Simulation summary

compound	system	functional	remark	result
bare, unpassivated (0001) surface of the α polymorph of Al<sub>2</sub>O<sub>3</sub>	O atom (bonded to C and Ti, and to Al of the surface; one of 3 alike) of intact adsorbed Ti(OMe)4, surface coverage 0.73 nm⁻²	PBEsol ΔSCF on r2SCAN+rVV10 geometries	not checked against measurements	core-level O 1s binding-energy shift (relative to O bonded to C and Ti in gaseous Ti(OMe)4) 0.58 eV
amorphous Al2O3 on amorphous InGaZn4O7	O atom (bonded to 2 Zn at 1.97 to 2.09 Å and 1 In at 2.18 Å; 3.8 Å from the defect's centre; 6.9 Å into the amorphous InGaZn4O7 from the interface) at N on O's site with added H (charge 0; 6.8 Å into the amorphous InGaZn4O7 from the interface) in a stack	PBEsol ΔSCF on HSE06 geometries	atoms' shifts narrowly missed their lab check; one small model of the interface; includes a wider rearrangement of the stack	ΔBE(O 1s) vs. the interior mean of defect-free amorphous InGaZn<sub>4</sub>O<sub>7</sub> -0.60 eV; ΔE<sub>init</sub>(O 1s) relative to the mean binding energy inside defect-free a-InGaZn<sub>4</sub>O<sub>7</sub> -0.44 eV; final-state shift ΔE<sub>FS</sub>(O 1s) vs. the mean line inside a-InGaZn<sub>4</sub>O<sub>7</sub> without the defect -0.16 eV